First-principles data

1. La4MgSi3O13 (P63): DFT-r2SCAN shear modulus G 53 GPa, Young's modulus of elasticity 141 GPa
2. CaGeVO4 (Pnma, No. 62): r2SCAN+U magnetic moment 0.0 μ_B/atom